{"compound": "amorphous SiO2 with 4.1 OH/nm²", "system": "reaction O-H* + HfCl4 → O-HfCl3* + HCl at a full inhibitor layer of butyl(dimethylamino)dimethylsilane (bound by SiMe2(nBu)(NMe2) + H* → SiC6H15* + C2H7N; 2.1 per nm²), 1.45 nm² cell", "method": "optB88-vdW//r2SCAN+rVV10", "remark": "not checked against measurements; one patch of a glass that a learned potential made; the slab has a lower form", "reaction energy from the separated reactants to the adsorbed products [eV]": -0.24}
{"compound": "NO_ads → N_ads + O_ads on the (211) surface of rhodium", "method": "optB88-vdW//rev-vdW-DF2", "remark": "not checked against measurements", "reaction energy for separately adsorbed reactants and products [eV]": -1.04}
{"compound": "MoCl4* + AlH2* → AlH2Cl* + MoCl3* on Mo(110)", "method": "optB88-vdW//rev-vdW-DF2", "remark": "this method puts whole depositions too far uphill", "reaction energy for separately adsorbed reactants and products [eV]": 0.43}
{"compound": "scission of surface-bound CCHCHCHC into surface-bound CHCHCHC and a carbon adatom on Ru(0001)", "method": "RPBE//rev-vdW-DF2", "remark": "not checked against measurements", "reaction energy for separately adsorbed reactants and products [eV]": 0.42}
{"compound": "the reaction CHNH* → CNH* + H* on W(110)", "method": "optB88-vdW//rev-vdW-DF2", "remark": "not checked against measurements", "reaction energy for separately adsorbed reactants and products [eV]": 0.02}
{"compound": "TiSi2(131) surface step SiBr2Cl2(ad) → SiBr2Cl(ad) + Cl(ad) (Strukturbericht C54, Si/Ti-terminated, cell edges a < b < c)", "method": "r2SCAN+rVV10//rev-vdW-DF2", "remark": "not checked against measurements", "reaction energy for separately adsorbed reactants and products [eV]": -2.71}
{"compound": "fluorine-terminated m-HfO2(-111) with a F surface density of 18.3 nm⁻²", "system": "ligand transfer F* + SiCl3(CH3) → Cl* + SiFCl2(CH3), which hands Cl to a top Hf atom (originally bonded to 5 F and 3 O), 1.31 nm² cell", "method": "rev-vdW-DF2//r2SCAN+rVV10", "remark": "not checked against measurements; the product has a lower form; the starting site has a lower form; the surface is metastable, as it has a lower form", "net reaction energy including product desorption, relative to the separated reactants [eV]": 0.81, "product desorption energy [eV]": 0.84}
{"compound": "dissociation of adsorbed SiH2F into adsorbed SiH2 and F on Ir(211)", "method": "rev-vdW-DF2", "remark": "not checked against measurements; a pose with a barely broken bond is lower", "reaction energy for separately adsorbed reactants and products [eV]": 0.26}